Computed values

orthorhombic AlLaSe$_{2}$ (space group Pmn2$_{1}$, #31) by DFT (PBEsol) → lowest zone-center optical phonon frequency (negative if imaginary) 71.09 1/cm, mean electronic dielectric constant ε$_{∞}$ 14.22, mean long-wavelength refractive index 3.771
orthorhombic Ni$_{2}$W (space group Cmcm, #63) by DFT (PBEsol) → Debye temperature from elastic constants 405.0 K
rhombohedral IrTi$_{3}$Nb$_{2}$ (space group R$\bar{3}$m, #166) by DFT (PBEsol) → bulk modulus K 180 GPa
trigonal Au$_{2}$ZrYGe$_{2}$ (space group P3m1, #156) by r2SCAN meta-GGA (remark: doubtful: it relaxed to a cell whose proportions differ from the given one's by over 8%) → DOS within ~0.2 eV of E$_{F}$ 0.520 states/eV per atom